1. gas-phase dissociative ionization e⁻ + AlMe2(Me-amd) → AlMe(Me-amd) + CH3⁺ + 2 e⁻, Me-amd: N,N'-dimethylacetamidinato: B2GP-PLYP-D3(BJ)//ωB97X-D3(BJ) (remark: not checked against measurements) thermochemical threshold at 0 K 13.36 eV
2. dissociative (e,2e) reaction of gas-phase InBr3 leading to neutral InBr2 and the Br⁺ ion: ωB97M-V//ωB97X-D3(BJ) (remark: not checked against measurements) thermochemical threshold at 0 K 14.81 eV